Q: What does r2SCAN give for a neutral Th interstitial in ThRh3 (space group Pm-3m) (32-atom cell)?
A: The largest shift of a host atom is 0.605 Å.

Task: estimate the r2SCAN result for As_S (q = 0) in cubic Ag3AsS4 (space group P-43m, #215) (32-atom supercell).
Answer: largest shift of a host atom 0.073 Å

Task: estimate the PBE result for a neutral Pb interstitial in SnPbSi4Ge6 (space group Pm) (24-atom cell).
Answer: largest shift of a host atom 2.258 Å

Q: What does PBEsol give for a neutral F interstitial in Mg2SiO4 (space group Fd-3m) (28-atom cell)?
A: The largest shift of a host atom is 1.075 Å.